formula; system; method; remark; result
a-SiO2 with an OH site density of 4.1 sites/nm²; "reaction O-H* + Ir(acac)3 → O-Ir(acac)2* + Hacac (Ir(acac)3 = tris(acetylacetonato)iridium) at a full inhibitor layer of (dimethylamino)trimethylsilane (bound by SiMe3(NMe2) + H* → SiC3H9* + C2H7N; 2.8 per nm²), less one molecule per cell,, 1.45 nm² slab cell, gas phase at 10 Pa"; transition-state theory on rev-vdW-DF2//r2SCAN+rVV10; "not checked against measurements; from a constrained structure, not a true saddle; one patch of a glass that a learned potential made; the slab has a lower form; the top may be a constrained point on the way into the layer; with estimated vibrations"; "Arrhenius activation energy E_a with the adsorbed state as initial state, T = 250 °C 2.19 eV; log10 of the rate constant from the adsorbed state in s⁻¹ at 250 °C -10.6; log10(k_−1/s⁻¹) for the reverse step at 250 °C 5.1; base-10 logarithm of the reactive sticking coefficient, 250 °C -24.0"
amorphous Si3N4, surface groups: 4.3 NH2/nm² + 4.3 NH/nm²; "reaction N-H* + MoOF4 → N-MoOF3* + HF at a full inhibitor layer of acetic acid (bound by AcOH + NH2* → C2H3O2* + NH3; 4.3 per nm²), 1.16 nm² slab cell, gas phase at 10 Pa"; transition-state theory on HSE06-D3(BJ)//r2SCAN+rVV10; "not checked against measurements; a structure isn't fully relaxed; from a constrained structure, not a true saddle; its edge-sharing tetrahedra may be unusually reactive; one patch of a glass that a learned potential made; the slab has a lower form; with estimated vibrations"; "Arrhenius activation energy E_a with the adsorbed state as initial state, T = 400 °C 1.39 eV; log10 of the rate constant from the adsorbed state in s⁻¹ at 400 °C 2.9; log10(k_−1/s⁻¹) for the reverse step at 400 °C 6.2; base-10 logarithm of the reactive sticking coefficient, 400 °C -4.7"
a-Al2O3 with an OH site density of 7.2 sites/nm²; reaction O-H* + CoCp(CO)2 → O-Co(CO)2* + CpH (CoCp(CO)2 = dicarbonyl(cyclopentadienyl)cobalt), 1.11 nm² slab cell, gas phase at 10 Pa; transition-state theory on optB88-vdW//r2SCAN+rVV10; "r2SCAN+rVV10 missed its lab check on sticking probabilities; includes a surface proton's move; one patch of a glass that a learned potential made; the slab has a lower form"; "Arrhenius activation energy E_a with the adsorbed state as initial state, T = 250 °C 1.15 eV; log10 of the rate constant from the adsorbed state in s⁻¹ at 250 °C 1.8"